Simulation summary

| Crystal | Case | Functional | Remark | Result |
|---|---|---|---|---|
| vacant O site in amorphous Ga–Zn oxide (Ga:Zn = 5:1) | 174-atom supercell, sample 4 | HISS + transition-state theory with r2SCAN prefactors | a learned potential made the glass; not checked against measurements | diffusion activation energy of the defect (charge state +2, 100–400 °C) 1.42 eV; log10 of the frequency factor D0 for diffusion in cm²/s, charge +2, 100–400 °C -1.0 |
| interstitial H in amorphous InGaZnO4 (cooled at 3 K/ps) | 168-atom sample no. 4 | DD-PBE0 + transition-state theory with r2SCAN prefactors | a learned potential made the glass; the activation energy is too high, to judge by measurements | diffusion activation energy of the defect (charge state +1, 100–400 °C) 1.23 eV; log10 of the frequency factor D0 for diffusion in cm²/s, charge +1, 100–400 °C -1.3 |